tetragonal strontium ruthenium tin oxide Sr2RuSnO6 in P4/mmm / DFT-r2SCAN (remark: doubtful: it includes the strain energy of another functional's geometry) / formation energy -2.26 eV/atom
monoclinic Be3O3SZn in Pm / AM05 / formation energy -1.85 eV/atom
Nb2WTaO8 in Pmmm / DFT-PBEsol / formation energy -2.47 eV/atom
rhombohedral AlBP2 in R3m / PW91 / formation energy -0.31 eV/atom
orthorhombic CN2Nb2Zr in Immm / MACE-MPA-0 (machine-learned potential) / formation energy -1.06 eV/atom
hexagonal intermetallic Co2Cu2InAl in P-6m2 / DFT-PBE / formation energy 0.03 eV/atom
RuPdNiSi6 in P3m1 / DFT (LDA) / formation energy -0.37 eV/atom
CuHgI4 in P-4m2 / vdW-DF2 / formation energy -0.57 eV/atom
tetragonal hafnium titanium nitride Hf2TiN3 in I4/mmm / revTPSS (remark: doubtful: it includes the strain energy of another functional's geometry) / formation energy -1.83 eV/atom
Ca2GeO4 in P21/c / DFT-PBE (remark: doubtful: it includes the strain energy of another functional's geometry) / formation energy -2.53 eV/atom
Ge5SiN8 in F-43m / DFT-PBEsol (remark: doubtful: it includes the strain energy of another functional's geometry) / formation energy -0.23 eV/atom
orthorhombic zirconium platinum silicide ZrPtSi4 in Amm2 / DFT-r2SCAN (remark: doubtful: it includes the strain energy of another functional's geometry) / formation energy -0.19 eV/atom
monoclinic platinum zinc germanide Pt3Zn3Ge2 in Pm / DFT-r2SCAN (remark: doubtful: it relaxed to a cell whose proportions differ from the given one's by over 8%) / formation energy -0.35 eV/atom
PbBi2Te4 in I-4m2 / DFT (LDA) / formation energy -0.13 eV/atom [experimental value: PbBi2Te4 (R-3m): formation enthalpy -150 kJ/mol]
orthorhombic GeLi8O8Si in Amm2 / SevenNet-0 (machine-learned potential) / formation energy -2.20 eV/atom
trigonal ClCuPSb in P3m1 / PBE+D3(BJ) / formation energy -0.17 eV/atom
rhombohedral indium gallium aluminum phosphide In2GaAlP4 in R3m / DFT-PBEsol / formation energy -0.32 eV/atom
Pb2TlNbO6 in Amm2 / MACE-MPA-0 (machine-learned potential) / formation energy -1.67 eV/atom
monoclinic magnesium cadmium cobalt oxide Mg2Cd3Co3O8 in Pm / DFT-PBEsol (remark: not the ground state) / formation energy -1.22 eV/atom
NbSbCl in R3m / PBE+D3(BJ) / formation energy -0.53 eV/atom
NiAs-type MoN in P63/mmc / PET-OMAD-S (machine-learned potential) / formation energy -0.62 eV/atom [experimental value: MoN (phase not stated): formation enthalpy -17 kcal/mol]
Zr2Te3Se, sheet / DFT-r2SCAN (remark: doubtful: it includes the strain energy of another functional's geometry) / formation energy -1.17 eV/atom
trigonal C5Si4Sn in P3m1 / PET-OMat-S (machine-learned potential) / formation energy 0.05 eV/atom
monoclinic tin magnesium oxide SnMgO2 in P21/m / DFT-r2SCAN / formation energy -1.97 eV/atom
rhombohedral CdPbSeTe in R3m / PET-OMAD-S (machine-learned potential) / formation energy -0.30 eV/atom
Y3GaN4 in R-3m / WC / formation energy -1.60 eV/atom
hexagonal zinc sulfide ZnS in P63/mmc / DFT-PBE / formation energy -0.47 eV/atom [experimental value: ZnS (sphalerite, F-43m): formation enthalpy -205.98 kJ/mol (298.15 K)]
tetragonal intermetallic MnFePt6 in P4/mmm / MS2 (remark: doubtful: it includes the strain energy of another functional's geometry) / formation energy -0.34 eV/atom
monoclinic barium strontium gallium arsenide BaSrGa2As2 in Pm / DFT-PBEsol / formation energy -0.72 eV/atom
monoclinic Ge2SSe in Pm / rVV10 / formation energy -0.34 eV/atom
NbMoTe4 in Cm / r²SCAN+rVV10 / formation energy -0.41 eV/atom
wurtzite GaP / DFT-r2SCAN / formation energy -0.51 eV/atom [experimental value: GaP (sphalerite, F-43m): formation enthalpy -24.4 kcal/mol, or -0.529 eV/atom (298 K, dissociation pressure)]